* In4As2NP (No. 8), under 1 GPa pressure: GGA-PBEsol (remark: without LO-TO splitting) highest zone-center phonon 461 cm-1
* AuAgNa2Se2 (No. 187), at the lattice parameters of Na2AgAuTe2: GGA-PBEsol (remark: without LO-TO splitting) highest zone-center phonon 152 cm-1
* RuBaAsO6 (No. 149): MACE-MPA-0 (machine-learned potential) (remark: not the ground state; without LO-TO splitting) highest zone-center phonon 646 cm-1
* CoGdSi (No. 129): GGA-PBEsol (remark: without LO-TO splitting) highest zone-center phonon 364 cm-1
* Ca2ScNbO6 (R-3): GGA-PBEsol (remark: without LO-TO splitting) highest zone-center phonon 802 cm-1
* GaY3Se2 (No. 71), biaxially strained by +2% in the (001) plane, cell otherwise fixed: r²SCAN (remark: without LO-TO splitting) highest zone-center phonon 199 cm-1
* Co2Mo (No. 63): r²SCAN (remark: without LO-TO splitting) highest zone-center phonon 291 cm-1
* Pb2SeTe (P4/nmm), +2.4% biaxial strain in the (001) plane: HISS (remark: without LO-TO splitting) highest zone-center phonon 132 cm-1
* Ga3RuMg2 (No. 166), -1% biaxial strain parallel to (0001): r²SCAN (remark: without LO-TO splitting) highest zone-center phonon 322 cm-1
* AlSnRbF6 (No. 1): PET-MAD-S 1.6+D3(BJ) (machine-learned potential) (remark: doubtful; without LO-TO splitting) highest zone-center phonon 647 cm-1
* Mg2Sc6C (Fm-3m): LDA (remark: without LO-TO splitting) highest zone-center phonon 470 cm-1
* PdCoNb4Ti6 (No. 139), +1% biaxial strain parallel to (110): MACE-MPA-0 (machine-learned potential) (remark: without LO-TO splitting) highest zone-center phonon 238 cm-1